PBEsol predicts that LaYS<sub>2</sub> (R-3m) has a cell volume per atom of 22.3 A^3/atom.
r2SCAN predicts that Ca<sub>3</sub>AgSn<sub>2</sub> (P4/mmm) has a formation energy of -0.56 eV atom⁻¹.
r²SCAN+D3(BJ) predicts that Ti<sub>3</sub>S<sub>3</sub>Se<sub>2</sub>Te (R3) (under an applied pressure of 1 GPa) has a DOS within ~0.2 eV of E<sub>F</sub> of 0.258 states/eV per atom.
PBE0-1/3 predicts that zinc-blende ZnSe (uniaxially strained by -1.5% along [001]) has a computed electronic band gap of 3.65 eV. When ZnSe (F-43m) is measured, the band gap is 2.7 eV (p-type).